compound & symmetry & system & theory & remark & lowest optical phonon at the zone centre (negative if imaginary) [cm⁻¹] \\
\hline
Hf$_{2}$ZrTiN$_{4}$ & Pmmm, No. 47 & - & HSE06 & - & 108.4 \\
TaRhCu$_{4}$ & F$\bar{4}$3m, No. 216 & - & PBEsol & - & 98.73 \\
RhNi$_{2}$Cu$_{5}$ & C2/m, No. 12 & - & MACE-MPA-0 (machine-learned potential) & - & 103.7 \\
Ba3BiAs4 & Immm & - & HSE06 & - & 35.45 \\
Ti$_{3}$Cu & Pm$\bar{3}$m, No. 221 & - & MACE-MPA-0 (machine-learned potential) & - & 128.4 \\
Co2NiGe & P4/mmm & - & MACE-MPA-0 (machine-learned potential) & doubtful: it relaxed to a cell whose proportions differ from the given one's by over 8% & 126.5 \\
La$_{3}$Cu$_{2}$Li$_{4}$ & C2/m, No. 12 & - & PBEsol & - & 45.86 \\
beta-indium monoselenide & - & uniaxial strain ε = +1% along [0001] & PET-MAD-S 1.6+D3(BJ) (machine-learned potential) & - & 16.56 \\
PdNiGe2 & P4mm & - & SevenNet-l3i5 (machine-learned potential) & - & 80.52 \\
Nb$_{7}$W$_{5}$ & Cmmm, No. 65 & - & PET-OMat-S (machine-learned potential) & - & 67.87 \\
Pd$_{9}$NiIn$_{2}$ & P4/mmm, No. 123 & - & PET-OMat-S (machine-learned potential) & - & 63.34 \\
W$_{4}$CoRhAl$_{6}$ & P$\bar{3}$m1, No. 164 & - & PET-OMat-S (machine-learned potential) & - & 107.1 \\
CuY$_{2}$PSe$_{2}$ & I$\bar{4}$m2, No. 119 & - & SevenNet-0 (machine-learned potential) & - & 31.85 \\
MgCdZn$_{2}$S$_{4}$ & I$\bar{4}$2m, No. 121 & - & PET-OMAD-S (machine-learned potential) & - & 72.94 \\
NiCu$_{15}$ & P$\bar{6}$m2, No. 187 & - & PBEsol & - & 78.30 \\
TlAlO$_{2}$ & Ima2, No. 46 & - & MACE-MPA-0 (machine-learned potential) & - & 29.51 \\